compound & symmetry & functional & electron effective mass [m0] \\
\hline
HfNiSi & F$\bar{4}$3m, no. 216 & r2SCAN meta-GGA & 0.66 \\